Simulation summary

With PET-MAD-S 1.6+D3(BJ) (machine-learned potential), we obtain for orthorhombic CdCu2GeS2Te2 [Fmm2, no. 42] a polycrystalline shear modulus in the Voigt-Reuss-Hill approximation of 21.68 GPa, a Young's modulus (Voigt–Reuss–Hill average) of 58.25 GPa, an isotropic Poisson ratio (VRH) of 0.343, a longitudinal acoustic velocity (polycrystalline average) of 4.035 km/s, a polycrystalline shear wave velocity of 1.971 km/s and a Debye temperature from elastic constants of 230.2 K.
With GLLB-SC, we obtain for titanite-type CaGe2O5 [C2/c] (at 12 GPa) a me* of 0.41 m_e.